Crystal  System  Functional  Remark  Binding energy (positive if bound) relative to 2 separate atoms of interstitial H 5.7 Å into the amorphous Si3N4 (Fermi level at the VBM of Al0.25Ga0.75N) [eV]  Binding energy (positive if bound) relative to 2 separate atoms of interstitial H 5.7 Å into the amorphous Si3N4 (Fermi level at the CBM of Al0.25Ga0.75N) [eV]
N vacancy decorated with 2 H atoms in the interfacial region of Si3N4 on the polar faces of Al0.25Ga0.75N  1.2 Å into the amorphous Si3N4 from interface 1, the metal face, (0001), of Al0.25Ga0.75N against Si3N4  HSE06  one site in one model; the defect moves or rebonds away from this site; not checked against measurements  -2.43  -1.93